Calculated properties

Formula  Case  Theory  Remark  Oxygen-17 quadrupolar coupling C_Q [MHz]  η (EFG)
amorphous InGaZnO4  O atom (bonded to 3 In and 1 Zn; 2.79 Å from the defect) at interstitial H (charge -1; as H on metal; nearest metals In at 2.1 Å, In at 2.1 Å, Zn at 2.7 Å, Ga at 2.7 Å and In at 2.7 Å)  DFT (r2SCAN)  such values missed their lab check; a learned potential made the glass; usually not the lowest form at this charge  2.06  0.57